Simulation summary

When an isolated sheet of HfNI is calculated with DFT-PBE, the unit-cell parameter a is 3.705 Å, the average distance from each atom to its closest neighbor is 2.450 Å and the height difference Δz between the highest and lowest atoms is 6.952 Å.
When Ba3RhNbO7 (space group I4mm) (+2.4% biaxial strain in the (100) plane) is calculated with DFT-PBEsol, the energy relative to the unstrained structure is 11.14 meV atom⁻¹ and the average in-plane normal stress (+ tensile, − compressive) is 5.040 GPa.
We ran DFT (LDA) on InBPAs (space group P3m1) (+0.8% biaxial strain in the (10-10) plane) and found that its mean atomic volume is 18.7 Å3/atom.
We ran PBE0 on ordered Mg0.75Zn0.25O (space group P3m1) (+1.5% biaxial strain in the (11-20) plane) and found that its computed band gap is 4.53 eV.